MACE-MPA-0 (machine-learned potential) predicts that Zr$_{2}$AuAl (I4/mmm) has a shear modulus (Hill average) of 48.98 GPa, a Young's modulus (Hill average) of 128.5 GPa, an elastic constant C11 of 147.1 GPa, an elastic constant C12 of 81.99 GPa, an elastic constant C13 of 96.01 GPa and an elastic constant C33 of 199.0 GPa.

HSE06 predicts that LuScO$_{3}$ (R3c) has a shear modulus (Hill average) of 84.10 GPa, a Young's modulus (Hill average) of 216.5 GPa, an elastic constant C11 of 317.1 GPa, an elastic constant C12 of 147.9 GPa, an elastic constant C13 of 102.3 GPa and an elastic constant C33 of 223.3 GPa.

MEAM (force field) gives CrFe$_{2}$Ni$_{5}$ (I4/mmm) a shear modulus (Hill average) of 80.43 GPa, a Young's modulus (Hill average) of 210.7 GPa, an elastic constant C11 of 305.8 GPa, an elastic constant C12 of 105.7 GPa, an elastic constant C13 of 143.4 GPa and an elastic constant C33 of 265.9 GPa.

PET-OMat-S (machine-learned potential) predicts that ZnMg4Se2Te3 (C2/m) has a shear modulus (Hill average) of 28.45 GPa, a Young's modulus (Hill average) of 65.98 GPa, a Poisson's ratio (Hill average) of 0.160, a longitudinal speed of sound in a polycrystal of 3.850 km/s, a transverse speed of sound in a polycrystal of 2.451 km/s and an elastic Debye temperature of 275.6 K.

MACE-MPA-0 (machine-learned potential) gives CoVAl (I4mm) a shear modulus (Hill average) of 81.19 GPa, a Young's modulus (Hill average) of 208.9 GPa, an elastic constant C11 of 240.2 GPa, an elastic constant C12 of 101.6 GPa, an elastic constant C13 of 137.9 GPa and an elastic constant C33 of 237.5 GPa.

PET-MAD-S 1.6 (machine-learned potential) gives Au$_{2}$MgSiSeTe$_{3}$ (P1) a shear modulus (Hill average) of 7.46 GPa, a Young's modulus (Hill average) of 19.18 GPa, a Poisson's ratio (Hill average) of 0.286, a longitudinal speed of sound in a polycrystal of 1.999 km/s, a transverse speed of sound in a polycrystal of 1.095 km/s and an elastic Debye temperature of 116.6 K.

SevenNet-0 (machine-learned potential) gives Mn2FeNi6 (C2/m) a shear modulus (Hill average) of 50.38 GPa, a Young's modulus (Hill average) of 136.1 GPa, a Poisson's ratio (Hill average) of 0.350, a longitudinal speed of sound in a polycrystal of 5.094 km/s, a transverse speed of sound in a polycrystal of 2.445 km/s and an elastic Debye temperature of 364.3 K.

PET-OMat-S (machine-learned potential) predicts that V2Cr4C3N3 (P3m1) has a shear modulus (Hill average) of 255.0 GPa, a Young's modulus (Hill average) of 616.2 GPa, an elastic constant C11 of 659.4 GPa, an elastic constant C12 of 159.6 GPa, an elastic constant C13 of 170.1 GPa and an elastic constant C33 of 877.9 GPa.